{"compound": "Ca2Rh3Zn", "space_group": "R-3m", "method": "PBEsol+DMFT", "largest local d moment surviving at long times in the paramagnet [Bohr magnetons]": 0.116, "highest instantaneous on-site magnetic moment of the d electrons [Bohr magnetons]": 1.087}